DFT results

Task: estimate the rev-vdW-DF2 result for the surface reaction MoO(C2H5)F3* + H* ⟶ MoOF3* + C2H6* on the Mo(110) slab.
Answer: Mo-C separation at the saddle point for the dissociating bond 2.30 angstrom, C-H bond length in the transition state (forming bond) 1.54 angstrom, TS imaginary mode frequency with a frozen slab (absolute value) 793 cm-1, Bader charge on the adsorbate in the transition state (net) -1.72 e and ZPE correction to E_a,fwd 0.01 eV